crystal & system & functional & remark & quadrupole coupling C_Q of ⁷¹Ga [MHz] \\
\hline
low-density amorphous InGaZnO$_{4}$ (4.75 g/cm³) & Ga atom (bonded to 4 O; 3.38 Å from the defect) at interstitial H (charge -1; as a hydroxyl; nearest metals Zn at 2.5 Å, In at 2.9 Å, Ga at 3.3 Å, Ga at 3.4 Å and Zn at 3.6 Å) & LAK on r2SCAN geometries & such values missed their lab check; a learned potential made the glass; it may ionize in a larger cell; metals trap two of the electrons, and in HSE06 such forms are almost never as stable as charge +1 & 11.6 \\